First-principles data

| Formula | Space group | Theory | Result |
|---|---|---|---|
| FrPdF3 | Pm-3m, No. 221 | r2SCAN meta-GGA | electron density-of-states effective mass 4.4 m₀; CB effective density of states at 300 K 2.3e+20 per cm³; CB1–CB2 separation within the CBM spin channel 0.59 eV; mh* 1.1 m₀; valence-band density-of-states effective mass 10 m₀; effective density of states in the valence band at 300 K 8.2e+20 per cm³ |
| Hf2Co2Ir2ZnIn | P-4m2, No. 115 | r2SCAN meta-GGA | magnetic moment per atom 0.00 μ_B/atom |
| Ca3Au9Al2 | Immm, No. 71 | r2SCAN meta-GGA | density of states at the Fermi energy including spin-orbit interaction 0.31 per eV per atom |
| AgReO2F4 | P-421m, No. 113 | HSE06 hybrid DFT | computed VBM–CBM gap 3.39 eV |
| Mn2SnS4 | Cmmm, No. 65 | GW (G0W0 from r2SCAN) | computed VBM–CBM gap 1.38 eV |
| La2NiRhSi4 | Amm2, No. 38 | r2SCAN meta-GGA | atomic volume 18.6 Å³ per atom |
| KNaBeI4 | P21/m, No. 11 | r2SCAN+rVV10 | computed smallest same-k valence-to-conduction gap with SOC 4.20 eV |
| Mg7Al13 | P-3m1, No. 164 | r2SCAN meta-GGA | hyperbolic bandwidth 0.00 eV; average interband ε₂ between 800 and 2500 nm 107 |
| Bi2O3 (bismuth(III) oxide) | P-421c, No. 114 | r2SCAN meta-GGA | electric field gradient (EFG) Vzz at bismuth nuclei -56.0 ×10²¹ V/m²; EFG asymmetry parameter η at the Bi site 0.16; magnitude of the Bi quadrupole coupling constant 571 MHz; highest-frequency Bi NQR line 95.1 MHz |
| C10H11NO8Zn | P21, No. 4 | r2SCAN+rVV10 | elastic shear modulus 16.8 GPa; elastic modulus 42.8 GPa; ν 0.28; density 2.12 g cm⁻³; bulk modulus B 28.9 GPa; universal anisotropy index A^U 2.0 |
| TiRh2Al8 | Immm, No. 71 | r2SCAN meta-GGA | average interband ε₂ between 800 and 2500 nm 27 |
| RbNa2PS4 | P-421c | r2SCAN+rVV10 | atomic volume 23.5 Å³ per atom |
| CuPd2F6 | C2/c | r2SCAN+U+rVV10 | occupation n_3d per Cu atom 9.2; Cu 3d-band center vs. VBM (occupied states) -4.74 eV; occupation n_4d per Pd atom 8.4; Pd 4d-band center vs. VBM (occupied states) -1.51 eV; occupation n_2p per F atom 5.6; F 2p-band center vs. VBM (occupied states) -4.79 eV |
| CsK2Pb2Br7 | Imm2, No. 44 | r2SCAN+rVV10 | atomic volume 38.3 Å³ per atom |
| AgInSnSe4 | I-4, No. 82 | r2SCAN+rVV10 | occupation n_4d per Ag atom 9.8; Ag 4d-band center vs. VBM (occupied states) -2.97 eV; occupation n_5s per In atom 1.0; In 5s-band center vs. VBM (occupied states) -6.01 eV; occupation n_5p per In atom 1.6; occupation n_5s per Sn atom 1.3 |
| BaCu2Ge2 | P4/nmm, No. 129 | r2SCAN meta-GGA | interband part of Im ε(ω) at a photon energy of 0.5 eV 44; interband part of Im ε(ω) at a photon energy of 0.75 eV 25; interband part of Im ε(ω) at a photon energy of 1 eV 21; interband part of Im ε(ω) at a photon energy of 1.25 eV 20; interband part of Im ε(ω) at a photon energy of 1.5 eV 17; interband part of Im ε(ω) at a photon energy of 2 eV 8.7 |